HfSi$_2$ [Cmcm], in the unit cell of TiSi$_2$
functional: PBEsol
density of states within about 0.2 eV of the Fermi energy: 0.181 states/eV per atom

ScAuGe [P6$_3$mc], -3% (0001) biaxial strain
functional: AM05
remark: doubtful
density of states within about 0.2 eV of the Fermi energy: 0.189 states/eV per atom

InAl [Fd$\bar{3}$m]
functional: PBEsol
density of states within about 0.2 eV of the Fermi energy: 0.476 states/eV per atom

LaZn [Pm$\bar{3}$m], -1.5% biaxial strain in (110), no Poisson relaxation
functional: PBE
density of states within about 0.2 eV of the Fermi energy: 0.973 states/eV per atom
average Fermi velocity: 4.589 10⁵ m/s

TiCd [P4/nmm], +3% (001) biaxial strain
functional: vdW-DF-C09
density of states within about 0.2 eV of the Fermi energy: 0.776 states/eV per atom
average Fermi velocity: 3.034 10⁵ m/s
mean in-plane stress σ$_∥$ (positive = tensile): 3.274 GPa

B2 RuAl, P = 6 GPa
functional: WC+SOC
density of states within about 0.2 eV of the Fermi energy: 0.736 states/eV per atom
average Fermi velocity: 5.803 10⁵ m/s

Hf$_2$Au [I4/mmm], +1.6% (001) biaxial strain
functional: PBE+rVV10L
density of states within about 0.2 eV of the Fermi energy: 0.404 states/eV per atom
average Fermi velocity: 4.352 10⁵ m/s
strain energy E$_s$: 4.466 meV per atom
mean in-plane stress σ$_∥$ (positive = tensile): 2.171 GPa

Ru2RhPt [I4/mmm]
functional: PBEsol
density of states within about 0.2 eV of the Fermi energy: 1.201 states/eV per atom
average Fermi velocity: 4.952 10⁵ m/s
shear modulus (VRH average): 193.2 GPa
Young's modulus (Voigt–Reuss–Hill average): 482.7 GPa
elastic constant C$_{11}$: 523.7 GPa
elastic constant C$_{12}$: 218.6 GPa

Hf$_2$Pd [I4/mmm], in the unit cell of Hf$_2$Au
functional: r2SCAN
density of states within about 0.2 eV of the Fermi energy: 0.711 states/eV per atom
average Fermi velocity: 4.228 10⁵ m/s
Drude plasma energy ħω_p averaged over directions: 4.569 eV
intraband plasma energy for polarisation parallel to the basal plane: 4.371 eV
Drude ħω_p (c-axis component): 4.942 eV
ρ × λ (directional average): 12.14 10⁻¹⁶ Ω m²

bcc V
functional: LDA
density of states within about 0.2 eV of the Fermi energy: 1.664 states/eV per atom
average Fermi velocity: 4.243 10⁵ m/s

HfMoWC$_2$ [R3m]
functional: PBEsol
density of states within about 0.2 eV of the Fermi energy: 0.670 states/eV per atom
Drude plasma energy ħω_p averaged over directions: 4.826 eV
intraband plasma energy for polarisation parallel to the basal plane: 4.737 eV
Drude ħω_p (c-axis component): 4.999 eV
ρ × λ (directional average): 9.052 10⁻¹⁶ Ω m²
in-plane ρλ product: 9.140 10⁻¹⁶ Ω m²

SnAu5 [F-43m]
functional: PBE
density of states within about 0.2 eV of the Fermi energy: 0.580 states/eV per atom

HfMoCN [P3m1]
functional: r²SCAN+D3(BJ)-ATM
density of states within about 0.2 eV of the Fermi energy: 0.357 states/eV per atom
average Fermi velocity: 3.594 10⁵ m/s

Heusler LuPd$_2$In [Fm$\bar{3}$m]
functional: PBEsol
density of states within about 0.2 eV of the Fermi energy: 0.458 states/eV per atom
average Fermi velocity: 7.384 10⁵ m/s
shear modulus (VRH average): 40.27 GPa
Young's modulus (Voigt–Reuss–Hill average): 109.3 GPa
elastic constant C$_{11}$: 157.8 GPa
elastic constant C$_{12}$: 112.3 GPa

MgGeP2 [R-3m]
functional: PBE
density of states within about 0.2 eV of the Fermi energy: 0.489 states/eV per atom
average Fermi velocity: 5.626 10⁵ m/s

PdBe [Pm$\bar{3}$m], in the unit cell of PdCu
functional: PBEsol
density of states within about 0.2 eV of the Fermi energy: 0.469 states/eV per atom
average Fermi velocity: 6.022 10⁵ m/s

LaNi$_2$Ge$_2$ [I4/mmm]
functional: PBEsol
density of states within about 0.2 eV of the Fermi energy: 0.783 states/eV per atom

Li$_3$Al$_2$ [R$\bar{3}$m], in the unit cell of Li$_3$In$_2$
functional: RPBE
density of states within about 0.2 eV of the Fermi energy: 0.238 states/eV per atom

B2 LuZn [Pm-3m]
functional: optB88-vdW
density of states within about 0.2 eV of the Fermi energy: 0.891 states/eV per atom
average Fermi velocity: 3.899 10⁵ m/s

LaTl [Pm$\bar{3}$m], in the unit cell of CaTl
functional: vdW-DF
density of states within about 0.2 eV of the Fermi energy: 0.898 states/eV per atom
average Fermi velocity: 2.920 10⁵ m/s

Pd [Fm$\bar{3}$m], P = 2 GPa
functional: PBE+SOC
density of states within about 0.2 eV of the Fermi energy: 2.053 states/eV per atom
average Fermi velocity: 2.833 10⁵ m/s

bcc Mo
functional: vdW-DF-C09
density of states within about 0.2 eV of the Fermi energy: 0.627 states/eV per atom
average Fermi velocity: 7.969 10⁵ m/s

NbZrRuC [P$\bar{6}$m2]
functional: PBEsol
density of states within about 0.2 eV of the Fermi energy: 0.616 states/eV per atom
shear modulus (VRH average): 87.15 GPa
Young's modulus (Voigt–Reuss–Hill average): 231.2 GPa
elastic constant C$_{11}$: 364.2 GPa
elastic constant C$_{12}$: 136.6 GPa
elastic constant C$_{13}$: 146.2 GPa

W$_2$Si$_3$ [I4/mmm], in the unit cell of W$_2$Al$_3$
functional: LAK
density of states within about 0.2 eV of the Fermi energy: 0.592 states/eV per atom

PtIn$_2$ [Fm$\bar{3}$m]
functional: PBE+SOC
density of states within about 0.2 eV of the Fermi energy: 0.402 states/eV per atom
average Fermi velocity: 10.34 10⁵ m/s

hcp Re [P6$_3$/mmc]
functional: LAK
density of states within about 0.2 eV of the Fermi energy: 0.761 states/eV per atom
average Fermi velocity: 5.644 10⁵ m/s

MoP [P$\bar{6}$m2], -0.8% [0001] uniaxial strain
functional: PBEsol
density of states within about 0.2 eV of the Fermi energy: 0.392 states/eV per atom
average Fermi velocity: 6.202 10⁵ m/s
Drude plasma energy ħω_p averaged over directions: 5.561 eV
intraband plasma energy for polarisation parallel to the basal plane: 5.289 eV
Drude ħω_p (c-axis component): 6.069 eV
ρ × λ (directional average): 10.90 10⁻¹⁶ Ω m²

Zr$_3$TiN$_4$ [Cmmm]
functional: PBE
density of states within about 0.2 eV of the Fermi energy: 0.407 states/eV per atom

A15 V3Si [Pm-3n]
functional: PBE
density of states within about 0.2 eV of the Fermi energy: 1.485 states/eV per atom

CrB-type NbB [Cmcm], +2.25% shear strain between [010] and [001]
functional: LDA
density of states within about 0.2 eV of the Fermi energy: 0.237 states/eV per atom
average Fermi velocity: 5.882 10⁵ m/s

YTe [P-6m2], on the lattice of ZrTe
functional: PBE
density of states within about 0.2 eV of the Fermi energy: 1.219 states/eV per atom
average Fermi velocity: 2.854 10⁵ m/s

HfB$_2$ [P6/mmm], in the unit cell of TiB$_2$
functional: PW91
density of states within about 0.2 eV of the Fermi energy: 0.090 states/eV per atom